Simulation summary

With HSE12s, we obtain for hexagonal La3Ir2PtSn3 (10-10) in P-62m (6.5 Å slab) (remark: doubtful: it includes the strain energy of another functional's geometry) a surface energy σ of 1.13 J m-2.
With HSEsol, we obtain for tetragonal Fe3Pd5 (110) in P4/mmm (5.7 Å slab) (remark: doubtful: it includes the strain energy of another functional's geometry) a surface energy σ of 1.78 J m-2.
Calculations on hexagonal La3RhIn3Sn2 (10-10) in P-62m (19.9 Å slab) with PBEsol yield a surface energy σ of 0.87 J m-2.
With HSE12s, we obtain for tetragonal YB4 (101) in P4/mbm (5.2 Å slab) (remark: doubtful: it includes the strain energy of another functional's geometry) a surface energy σ of 2.50 J m-2.
Calculations on tetragonal BaGaAl (100) in P4/nmm (11.1 Å slab) with N12-SX (remark: doubtful: it includes the strain energy of another functional's geometry) yield a surface energy σ of 0.82 J m-2.
Calculations on monoclinic Co2Pt (100) in C2/m (7.7 Å slab) with HSEsol (remark: doubtful: it includes the strain energy of another functional's geometry) yield a surface energy σ of 2.13 J m-2.
Calculations on the (001) surface of NbCo3 in Pmmn (9.0 Å film) with r²SCAN (remark: doubtful: it includes the strain energy of another functional's geometry) yield a surface energy σ of 2.43 J m-2.
With HSE06, we obtain for orthorhombic HfCrSi (001) in Pnma (11.7 Å slab) (remark: doubtful: it includes the strain energy of another functional's geometry) a surface energy σ of 2.87 J m-2.
With EAM (force field), we obtain for the (001) surface of TaW2Mo8 in C2/m (17.8 Å film) a surface energy σ of 2.91 J m-2.
Calculations on monoclinic MgBiS2Br (100) in C2/m (12.6 Å slab) with rMS-RPBEl (remark: doubtful: it includes the strain energy of another functional's geometry) yield a surface energy σ of 0.24 J m-2.
Calculations on tetragonal Sc5NiAg4 (110) in P4/mmm (6.9 Å slab) with HSE06 (remark: doubtful: it includes the strain energy of another functional's geometry) yield a surface energy σ of 1.22 J m-2.
With HISS, we obtain for orthorhombic TlFeBr4 (001) in Pnna (5.1 Å slab) (remark: not the ground state; doubtful: it includes the strain energy of another functional's geometry) a surface energy σ of 0.03 J m-2.
Calculations on the (11-20) surface of CaAg2S2 in P-3m1 (10.3 Å film) with LDA+SOC yield a surface energy σ of 0.80 J m-2.
With r²SCAN+SOC, we obtain for monoclinic Y3Cu4Si2 (001) in C2/m (23.0 Å slab) (remark: doubtful: it includes the strain energy of another functional's geometry) a surface energy σ of 1.29 J m-2.
Calculations on tetragonal Y5Bi4Se (100) in I4/m (4.8 Å slab) with HSE06 (remark: doubtful: it includes the strain energy of another functional's geometry) yield a surface energy σ of 0.78 J m-2.
Calculations on tetragonal Hf2VC3 (110) in I4/mmm (9.0 Å slab) with LDA (remark: doubtful: it includes the strain energy of another functional's geometry) yield a surface energy σ of 1.65 J m-2.
With PBEsol, we obtain for monoclinic Mn5Co2 (001) in C2/c (12.4 Å slab) (remark: doubtful) a surface energy σ of 3.63 J m-2.
With WC, we obtain for monoclinic CsAlSe2 (100) in C2/c (10.6 Å slab) (remark: doubtful: it includes the strain energy of another functional's geometry) a surface energy σ of 0.17 J m-2.
With r²SCAN+rVV10+SOC, we obtain for orthorhombic YGeBi (001) in Cmcm (8.3 Å slab) (remark: doubtful: it includes the strain energy of another functional's geometry) a surface energy σ of 0.83 J m-2.
With PBEsol, we obtain for tetragonal Fe4Rh5Zn (101) in P4/mmm (11.6 Å slab) a surface energy σ of 2.59 J m-2.
With HISS, we obtain for orthorhombic ordered Mg0.4Cd0.2Zn0.4Se (100) in Imm2 (6.2 Å slab) (remark: doubtful: it includes the strain energy of another functional's geometry) a surface energy σ of 0.47 J m-2.
Calculations on monoclinic MgZrTiO5 (001) in C2/m (10.2 Å slab) with PBEsol yield a surface energy σ of 1.61 J m-2.
With r²SCAN, we obtain for tetragonal YZrGe (100) in P4/nmm (4.1 Å slab) a surface energy σ of 1.47 J m-2.
Calculations on orthorhombic NiSn2 (010) in Pnma (8.0 Å slab) with MACE-MPA-0 (machine-learned potential) yield a surface energy σ of 0.74 J m-2.
Calculations on rhombohedral TaMo6 (0001) in R-3m (19.1 Å slab) with vdW-DF2 (remark: doubtful: it includes the strain energy of another functional's geometry) yield a surface energy σ of 2.64 J m-2.
With HSE06, we obtain for tetragonal Rb2CdF4 (001) in I4/mmm (20.7 Å slab) a surface energy σ of 0.19 J m-2.
Calculations on B8 MgTe (11-20) (6.3 Å slab) with PBEsol yield a surface energy σ of 0.56 J m-2.
With r²SCAN+SOC, we obtain for rhombohedral ScHfP2 (11-20) in R-3m (12.9 Å slab) (remark: doubtful: it includes the strain energy of another functional's geometry) a surface energy σ of 1.71 J m-2.
Calculations on the (11-20) surface of CdHg2Zn2S5 in R3m (8.0 Å film) with HSEsol+SOC (remark: doubtful: it includes the strain energy of another functional's geometry) yield a surface energy σ of 0.32 J m-2.
With HSE06, we obtain for orthorhombic KAgF3 (100) in Pnma (9.2 Å slab) (remark: doubtful: it includes the strain energy of another functional's geometry) a surface energy σ of 0.10 J m-2.
With PET-OMat-S (machine-learned potential), we obtain for tetragonal AlSnS2 (100) in I4/mcm (3.9 Å slab) a surface energy σ of 0.19 J m-2.
Calculations on hexagonal BaZnGa (11-20) in P6_3/mmc (4.4 Å slab) with r²SCAN+SOC yield a surface energy σ of 0.68 J m-2.